DFT results

compound; space group; case; method; remark; mean electron mass [m_e]
HZO; No. 65; biaxial ε_∥ = +0.5%, (001) plane; GLLB-SC; doubtful; 1.01